With PW6B95-D3(BJ)//ωB97X-D3(BJ), we obtain for IrCl(CO)3 + H2O → IrH(OH)Cl(CO)3 (gas phase, oxidative addition) (remark: the same calculation in ωB97M-V missed its lab check on activation energies) an enthalpic barrier at 298 K from infinitely separated reactants along the singlet reaction path of 190.9 kJ/mol. Calculations on the gas-phase reaction Co(acac)2 + H2 → CoH(acac) + Hacac (acac: acetylacetonato) with ωB97M(2)//PBE0-D3(BJ) (remark: not checked against measurements; the saddle lies below the separated products; oxidative addition wasn't searched) yield an apparent enthalpy barrier of the single step at 298 K, relative to infinitely separated reactants of 132.8 kJ/mol. Calculations on the gas-phase reaction Zr(vinyl)4 → ZrH(vinyl)3 + C2H2 with ωB97M-V (remark: not checked against measurements; the saddle lies below the separated products) yield a one-step activation enthalpy at 298 K of 152.9 kJ/mol, a single-step Gibbs free energy barrier at 298 K and 1 bar of 158 kJ/mol, a single-step Gibbs free energy barrier at 500 K and 1 bar of 160 kJ/mol, a single-step Gibbs free energy barrier at 700 K and 1 bar of 160 kJ/mol and a ΔS‡ (298 K, 1 bar), one step of -17 J/(mol K). Calculations on the gas-phase reaction In(NEtMe) → InH + MeN=CHMe with r2SCAN-D4//PBE0-D3(BJ) (remark: not checked against measurements; the saddle lies below the separated products) yield a one-step activation enthalpy at 298 K of 107.2 kJ/mol. With CCSD(T)//ωB97X-D3(BJ), we obtain for the gas-phase reaction HF + cyclo[OSiH2OSiH2OSiH2OSiH2] → HOSiH2OSiH2OSiH2OSiH2F (second reactant: a molecular model of a siloxane ring of four Si; surface modeled: silica) (remark: not checked against measurements) an enthalpic barrier at 298 K from infinitely separated reactants along the singlet reaction path of 76.2 kJ/mol. Calculations on the gas-phase reaction POCl3 + H2O → POCl2(OH) + HCl with PBE0-D3(BJ) (remark: not checked against measurements; the barrier from the reactants' complex may be much higher) yield an apparent enthalpy barrier of the single step at 298 K, relative to infinitely separated reactants of 145.8 kJ/mol and an entropic term ΔS‡ of the one-step barrier at 298 K and 1 bar, measured from separated reactants of -145 J/(mol K). With CCSD(T)//PBE0-D3(BJ), we obtain for the gas-phase reaction Si(NMe2)3(OiPr) → Si(NMe2)3(OH) + propene (remark: not checked against measurements) a one-step activation enthalpy at 298 K of 264.4 kJ/mol. Calculations on the gas-phase reaction Sn(iPr)(NMe2)3 → SnH(NMe2)3 + propene with ωB97M-V//PBE0-D3(BJ) (remark: not checked against measurements) yield a one-step activation enthalpy at 298 K of 301.1 kJ/mol, a single-step Gibbs free energy barrier at 298 K and 1 bar of 303 kJ/mol, a single-step Gibbs free energy barrier at 500 K and 1 bar of 303 kJ/mol and a single-step Gibbs free energy barrier at 700 K and 1 bar of 302 kJ/mol. Calculations on the silylation channel of the gas-phase SiH(CH3)3 + Si2H6 reaction leading to CH3SiH(CH3)SiH3 + SiH3CH3 with PW6B95-D3(BJ)//ωB97X-D3(BJ) (remark: not checked against measurements) yield an enthalpic barrier at 298 K from infinitely separated reactants along the singlet reaction path of 324.5 kJ/mol. Calculations on the gas-phase reaction Si(CH3)3(NHSi(CH3)3) + Si(O)(OSiH3)3 → Si(CH2)(CH3)2(NHSi(CH3)3) + Si(OH)(OSiH3)3 (second reactant: a molecular model of a non-bridging oxygen, which is an Si-O radical; surface modeled: silica) with PW6B95-D3(BJ)//ωB97X-D3(BJ) (remark: not checked against measurements) yield a Δ‡H at 298 K (doublet PES, referenced to separated reactants) of -36.2 kJ/mol. With ωB97M-V//ωB97X-D3(BJ), we obtain for the gas-phase addition Ta((CH3)3CN)(N(CH3)2)3 + H2 → TaH((CH3)3CNH)(N(CH3)2)3 (remark: not checked against measurements) an enthalpic barrier at 298 K from infinitely separated reactants along the singlet reaction path of 115.5 kJ/mol. With PBE0-D3(BJ), we obtain for the gas-phase reaction Si3H8 + H2O → SiH(SiH3)2(OH) + H2 (remark: not checked against measurements; the barrier from the reactants' complex may be much higher) an apparent enthalpy barrier of the single step at 298 K, relative to infinitely separated reactants of 137.8 kJ/mol and an entropic term ΔS‡ of the one-step barrier at 298 K and 1 bar, measured from separated reactants of -142 J/(mol K). Calculations on the gas-phase reaction in which NH3 adds oxidatively to the acetylacetonato complex Ir(acac)(CO) to produce IrH(acac)(NH2)(CO) (acac: acetylacetonate) with PW6B95-D3(BJ)//ωB97X-D3(BJ) (remark: the same calculation in ωB97M-V missed its lab check on activation energies) yield an enthalpic barrier at 298 K from infinitely separated reactants along the singlet reaction path of -60.3 kJ/mol. Calculations on the gas-phase reaction Hf(CH3O)(MeCp)2(CH3) + cyclo[OSiH2OSiH2] → Hf(OSiH2OSiH2CH3)(CH3O)(MeCp)2 (second reactant: a molecular model of a siloxane ring of two Si; surface modeled: silica) with ωB97M-V//ωB97X-D3(BJ) (remark: not checked against measurements) yield an enthalpic barrier at 298 K from infinitely separated reactants along the singlet reaction path of 19.2 kJ/mol. With PBE0-D3(BJ)//ωB97X-D3(BJ), we obtain for the gas-phase abstraction Rh(Me-amd)(CO)2 + H → Rh(CH3NC(CH2)NCH3)(CO)2 + H2 (Me-amd: N,N'-dimethylacetamidinate) (remark: the same calculation in ωB97M-V missed its lab check on activation energies) a Δ‡H at 298 K (doublet PES, referenced to separated reactants) of 18.0 kJ/mol. Calculations on PtCl2(CO) + Si2H6 → Pt(SiH3)2Cl2(CO) (gas phase, oxidative addition) with PBE0-D3(BJ)//ωB97X-D3(BJ) (remark: the same calculation in ωB97M-V missed its lab check on activation energies) yield an enthalpic barrier at 298 K from infinitely separated reactants along the singlet reaction path of -82.0 kJ/mol.